{"compound": "Ti-alloyed polar Pca2₁ HfO2 with Ti on 3.12% of cation sites", "system": "zero stress, one Hf31TiO64 special quasirandom structure (SQS)", "method": "HSE06 on r²SCAN+rVV10 geometries", "remark": "not checked against measurements", "computed E_g (counting any defect levels) [eV]": 4.69}
{"compound": "layered hexagonal (held flat) GaN with Sc on 16.7% of the cation sites", "system": "clamped to the wurtzite phase's (0001) plane at -3% biaxial strain, one quasi-random Ga40Sc8N48 cell", "method": "DFT-r2SCAN", "remark": "the same calculation in HSE06 missed its lab check", "computed E_g (counting any defect levels) [eV]": 2.01}
{"compound": "zinc blende GaN doped with 25% Y on the cation sites", "system": "zero stress, one Ga36Y12N48 special quasirandom structure (SQS)", "method": "HSE06 on r²SCAN+rVV10 geometries", "remark": "this method missed its lab check", "computed E_g (counting any defect levels) [eV]": 2.99}
{"compound": "monolayer MoS2 supported by a polar CuGaP2Se6 monolayer", "system": "commensurate 2×2 on 1×1 cell with the polar layer strained, its dipole moment away from MoS2, contact on the side without Cu", "method": "rev-vdW-DF2", "remark": "not checked against measurements", "computed E_g [eV]": 0.89}